Calculated properties

GaAsO₃ (#160)
functional: SevenNet-0+D3(BJ) (machine-learned potential)
lowest zone-center optical phonon frequency (negative if imaginary): 148.1 cm^-1

KLaO₂ (#194)
functional: DFT (PBEsol)
lowest zone-center optical phonon frequency (negative if imaginary): 35.81 cm^-1
average electronic part of the relative permittivity: 3.747
isotropically averaged refractive index n(λ → ∞): 1.936
Δn (ne − no): -0.211

VPtGe (#11)
functional: DFT (PBEsol)
lowest zone-center optical phonon frequency (negative if imaginary): 100.0 cm^-1

CaZr2Pt2 (I4/mmm)
functional: PET-OMAD-S (machine-learned potential)
lowest zone-center optical phonon frequency (negative if imaginary): 99.27 cm^-1

TiPt2S6 (C2/m)
functional: rVV10
lowest zone-center optical phonon frequency (negative if imaginary): -151.6 cm^-1

BAl₂P₃ (#71)
functional: hybrid DFT (HSE06)
lowest zone-center optical phonon frequency (negative if imaginary): -552.7 cm^-1

Hf₂CuPd (#225)
functional: hybrid DFT (HSE06)
lowest zone-center optical phonon frequency (negative if imaginary): 59.32 cm^-1

ZrGe₂ (#63)
functional: DFT (PBEsol)
lowest zone-center optical phonon frequency (negative if imaginary): 103.1 cm^-1